First-principles data

crystal  space group  case  method  directional harmonic mean hole mass ⟨1/m_h*⟩⁻¹ [m_e]
lithium aluminum selenide (LiAlSe₂)  I-42d, tetragonal  -2.4% strain along the [100] axis, no transverse cell relaxation  SCAN  0.600